{"formula": "cubic RbCaF₃", "xc": "vdW-DF-cx", "compression modulus [GPa]": 50, "lab value": "bulk modulus 50.33 GPa (cubic perovskite, 298 K, adiabatic, from single-crystal elastic constants, ultrasonic pulse)"}